Calculated properties

Compound	Space group	Functional	Unscreened plasma energy of the conduction electrons [eV]	Unscreened plasma energy (minimum over polarisation directions) [eV]	Lowest plasmon excitation energy [eV]	−Re(ε)/Im(ε) at a wavelength of 633 nm	Total solar absorptance of an opaque surface [%]	Visible light transmittance of a 10 nm film [%]
MgPt2Ga	I4/mmm	r2SCAN meta-GGA	7.01	5.42	17.51	0.45	36	37